rev-vdW-DF2 gives CCHC(C)CHC* → CCHCCHC* + C* on Ru(10-11) (remark: not checked against measurements) a reaction energy with each species adsorbed separately of -0.12 eV.